{"compound": "HfUN2", "space_group": "P4/mmm", "method": "HISS", "density of states within about 0.4 eV of the Fermi level [states/eV per atom]": 0.495, "energy of mixing from UN and HfN in the Fm-3m structure [meV/atom]": 188.1}
{"compound": "CePd2Al7In", "space_group": "No. 8", "method": "rVV10", "remark": "doubtful: it includes the strain energy of another functional's geometry", "formation energy [eV/atom]": -0.44}
{"compound": "CdIn7Se8", "space_group": "No. 187", "system": "pair in the close arrangement", "method": "rVV10", "remark": "doubtful", "interaction energy of the pair (negative for attraction) [eV]": -0.097}
{"compound": "CuFeSb", "system": "(100)-oriented film, ≈8-Å-thick layer", "method": "HSE", "calculated band gap [eV]": 0.00}
{"compound": "Ni8AgCu4Sn3", "space_group": "No. 47", "system": "In substituting for Sn (In_Sn) (site 1 of 2), 1 out of 6", "method": "DFT-LDA", "remark": "doubtful: it includes the strain energy of another functional's geometry", "substitution energy [eV]": -0.03}
{"compound": "W2MoSe2Te4", "space_group": "No. 187", "method": "HSE", "calculated widest gap near the Fermi level [eV]": 0.369, "calculated gap between filled and empty levels [eV]": 0.369}
{"compound": "WAu5Zn2", "space_group": "No. 69", "method": "r²SCAN", "volume [Å³/atom]": 16.5}
{"compound": "CuGaCr4S8", "space_group": "No. 216", "system": "neutral Cu interstitial (Cu_i), supercell of 28 atoms", "method": "r²SCAN", "remark": "not the ground state", "largest shift of a host atom [Å]": 0.241}